Calculated properties

r2SCAN meta-GGA run on a-InGaZnO4 cooled at a rate of 3 × 10¹² K/s, O atom (bonded to 2 In and 2 Zn; 3.23 Å from the defect) at an O vacancy (charge +2; the missing O was bonded to 2 In and 1 Zn; nearest metals In at 2.2 Å, Zn at 2.5 Å, Ga at 2.9 Å, In at 3.4 Å and Zn at 3.5 Å) (remark: such values missed their lab check; a learned potential made the glass) finished: ¹⁷O NMR quadrupolar coupling parameter C_Q = -2.88 MHz, EFG asymmetry parameter η = 0.78
r2SCAN meta-GGA run on indium zinc oxide (amorphous, 1 In per 1 Zn), O atom (bonded to 1 In and 2 Zn; to 1 In and 3 Zn without the defect; 2.86 Å from the defect) at interstitial H (charge -1; as a hydroxyl; nearest metals In at 2.6 Å, In at 2.6 Å, Zn at 2.7 Å, In at 2.7 Å and Zn at 2.7 Å) (remark: such values missed their lab check; a learned potential made the glass; the structure isn't a minimum in HSE06; it may ionize in a larger cell; metals trap two of the electrons, and in HSE06 such forms are almost never as stable as charge +1; includes a lasting rearrangement of the glass) finished: ¹⁷O NMR quadrupolar coupling parameter C_Q = 3.70 MHz, EFG asymmetry parameter η = 0.46
LAK on r2SCAN geometries run on amorphous In-Ga-Zn-O (In:Ga:Zn = 1:2:1), O atom (neighbours Ga at 1.82 Å (which has 4 O), In at 2.09 Å (6 O), In at 2.18 Å (5 O); 2.33 Å from the defect) at interstitial H (charge -1; as H on metal; nearest metals Zn at 1.6 Å, In at 1.9 Å, Ga at 2.8 Å, In at 2.9 Å and In at 2.9 Å) (remark: such values missed their lab check; a learned potential made the glass; usually not the lowest form at this charge) finished: ¹⁷O NMR quadrupolar coupling parameter C_Q = 5.13 MHz, EFG asymmetry parameter η = 0.88
HSE06 on r2SCAN geometries run on amorphous In-Ga-Zn-O (In:Ga:Zn = 2:1:1), O atom (bonded to 2 In and 1 Zn at 1.96 to 2.09 Å), pristine, quenched model 4 (remark: such values missed their lab check; a learned potential made the glass) finished: ¹⁷O NMR quadrupolar coupling parameter C_Q = 5.38 MHz
LAK on r2SCAN geometries run on amorphous In-Ga-Zn-O (In:Ga:Zn = 4:2:3), O atom (bonded to 3 In and 1 Ga; to 3 In without the defect; 2.74 Å from the defect) at an O vacancy holding one H (charge -1; as H on metal; the missing O was bonded to 2 In and 1 Ga; nearest metals In at 1.9 Å, In at 2.1 Å, Ga at 2.9 Å, In at 3.1 Å and Ga at 3.2 Å) (remark: such values missed their lab check; a learned potential made the glass; it may ionize in a larger cell; metals trap two of the electrons, and in HSE06 such forms are almost never as stable as charge +1; includes a lasting rearrangement of the glass; the sign means little, as η is near 1) finished: ¹⁷O NMR quadrupolar coupling parameter C_Q = -1.51 MHz
LAK on r2SCAN geometries run on amorphous In-Ga-Zn-O (In:Ga:Zn = 2:1:2), O atom (bonded to 1 In and 2 Ga; 2.93 Å from the defect) at an O vacancy holding two H (charge +2; as one H on metal and a hydroxyl; the missing O was bonded to 2 In and 2 Zn; nearest metals In at 2.2 Å, In at 2.6 Å, Zn at 2.7 Å, Zn at 3.0 Å and In at 3.8 Å) (remark: such values missed their lab check; a learned potential made the glass; the structure isn't a minimum in HSE06) finished: ¹⁷O NMR quadrupolar coupling parameter C_Q = 2.89 MHz
r2SCAN meta-GGA run on amorphous In-Ga-Zn-O (In:Ga:Zn = 5:1:3), O atom (bonded to 2 In and 1 Zn; 2.92 Å from the defect) at an O vacancy holding two H (charge +2; as one H on metal and a hydroxyl; the missing O was bonded to 3 In and 1 Zn; nearest metals In at 2.1 Å, In at 2.1 Å, In at 2.6 Å, Zn at 2.7 Å and In at 3.6 Å) (remark: such values missed their lab check; a learned potential made the glass; includes a lasting rearrangement of the glass) finished: ¹⁷O NMR quadrupolar coupling parameter C_Q = 3.32 MHz, EFG asymmetry parameter η = 0.57
LAK on r2SCAN geometries run on amorphous In-Ga-Zn oxide (In:Ga:Zn = 1:1:4), O atom (bonded to 1 In, 1 Ga and 1 Zn; 3.72 Å from the defect) at an O vacancy holding one H (charge -1; as H on metal; the missing O was bonded to 1 Ga and 2 Zn; nearest metals Zn at 1.6 Å, Zn at 1.7 Å, Zn at 2.1 Å, Zn at 2.2 Å and Zn at 3.3 Å) (remark: such values missed their lab check; a learned potential made the glass; it may ionize in a larger cell; metals trap two of the electrons, and in HSE06 such forms are almost never as stable as charge +1; includes a lasting rearrangement of the glass) finished: ¹⁷O NMR quadrupolar coupling parameter C_Q = 4.49 MHz
r2SCAN meta-GGA run on amorphous Ga-Zn oxide (Ga:Zn = 1:5), O atom (bonded to 4 Zn; 2.64 Å from the defect) at an O vacancy holding one H (charge +1; as H on metal; the missing O was bonded to 4 Zn; nearest metals Zn at 1.7 Å, Zn at 2.1 Å, Zn at 2.8 Å, Zn at 3.2 Å and Zn at 3.6 Å) (remark: such values missed their lab check; a learned potential made the glass; includes a lasting rearrangement of the glass) finished: ¹⁷O NMR quadrupolar coupling parameter C_Q = 1.72 MHz, EFG asymmetry parameter η = 0.33
LAK on r2SCAN geometries run on amorphous In-Ga oxide (In:Ga = 1:2), O atom (bonded to 2 In and 1 Ga; 3.13 Å from the defect) at interstitial H (charge +1; as a hydroxyl; nearest metals Ga at 2.3 Å, In at 2.5 Å, In at 2.5 Å, Ga at 2.7 Å and Ga at 2.9 Å) (remark: such values missed their lab check; a learned potential made the glass; the sign means little, as η is near 1) finished: ¹⁷O NMR quadrupolar coupling parameter C_Q = 4.45 MHz
LAK on r2SCAN geometries run on indium gallium oxide (amorphous, 3 In per 1 Ga), O atom (bonded to 3 In and 1 Ga; 3.26 Å from the defect) at an O vacancy (charge 0; the missing O was bonded to 2 In and 1 Ga; nearest metals Ga at 1.6 Å, In at 2.2 Å, In at 2.6 Å, Ga at 3.0 Å and In at 3.6 Å) (remark: such values missed their lab check; a learned potential made the glass) finished: ¹⁷O NMR quadrupolar coupling parameter C_Q = 4.20 MHz
r2SCAN meta-GGA run on amorphous In-Ga-Zn oxide (In:Ga:Zn = 4:1:1), O atom (bonded to 2 In and 1 Zn at 1.91 to 2.10 Å), defect-free, quenched sample 2 (remark: such values missed their lab check; a learned potential made the glass; the sign means little, as η is near 1) finished: ¹⁷O NMR quadrupolar coupling parameter C_Q = 3.91 MHz, EFG asymmetry parameter η = 0.90
LAK on r2SCAN geometries run on amorphous In-Ga-Zn-O (In:Ga:Zn = 1:3:2), O atom (bonded to 1 In, 1 Ga and 1 Zn; 3.21 Å from the defect) at interstitial H (charge -1; as H on metal; nearest metals In at 1.7 Å, Zn at 1.9 Å, Ga at 2.3 Å, Ga at 2.9 Å and In at 3.3 Å) (remark: such values missed their lab check; a learned potential made the glass; usually not the lowest form at this charge) finished: ¹⁷O NMR quadrupolar coupling parameter C_Q = 4.24 MHz
HSE06 on r2SCAN geometries run on amorphous In-Ga-Zn-O (In:Ga:Zn = 1:1:2), O atom (bonded to 2 In, 1 Ga and 1 Zn; 3.65 Å from the defect) at interstitial H (charge -1; as a hydroxyl; nearest metals Ga at 2.5 Å, Zn at 2.8 Å, In at 2.9 Å, Ga at 3.0 Å and Zn at 3.3 Å) (remark: such values missed their lab check; a learned potential made the glass; metals trap two of the electrons, and in HSE06 such forms are almost never as stable as charge +1; includes a lasting rearrangement of the glass) finished: ¹⁷O NMR quadrupolar coupling parameter C_Q = 1.53 MHz
HSE06 on r2SCAN geometries run on amorphous In-Ga-Zn-O (In:Ga:Zn = 10:1:1), O atom (bonded to 4 In at 2.16 to 2.27 Å), pristine, quenched model 3 (remark: such values missed their lab check; a learned potential made the glass) finished: ¹⁷O NMR quadrupolar coupling parameter C_Q = -2.23 MHz
LAK on r2SCAN geometries run on amorphous Ga2O3, O atom (bonded to 3 Ga at 1.84 to 2.06 Å), defect-free, quenched sample 3 (remark: such values missed their lab check; a learned potential made the glass) finished: ¹⁷O NMR quadrupolar coupling parameter C_Q = 5.42 MHz
LAK on r2SCAN geometries run on amorphous In-Ga-Zn oxide (In:Ga:Zn = 2:2:1), O atom (neighbours Zn at 1.91 Å (which has 4 O), Ga at 2.00 Å (5 O), Zn at 2.06 Å (5 O), In at 2.18 Å (5 O); 2.69 Å from the defect) at interstitial H (charge -1; as H on metal; nearest metals In at 1.9 Å, In at 1.9 Å, Zn at 3.0 Å, Ga at 3.3 Å and In at 3.4 Å) (remark: such values missed their lab check; a learned potential made the glass; usually not the lowest form at this charge) finished: ¹⁷O NMR quadrupolar coupling parameter C_Q = 2.08 MHz, EFG asymmetry parameter η = 0.40
r2SCAN meta-GGA run on amorphous In-Ga-Zn oxide (In:Ga:Zn = 5:1:6), O atom (bonded to 1 In and 2 Zn; to 2 In and 2 Zn without the defect; 3.41 Å from the defect) at interstitial H (charge -1; as H on metal; nearest metals Zn at 1.6 Å, Zn at 1.7 Å, In at 2.7 Å, In at 3.4 Å and Ga at 3.6 Å) (remark: such values missed their lab check; a learned potential made the glass; usually not the lowest form at this charge; includes a lasting rearrangement of the glass) finished: ¹⁷O NMR quadrupolar coupling parameter C_Q = 3.75 MHz, EFG asymmetry parameter η = 0.68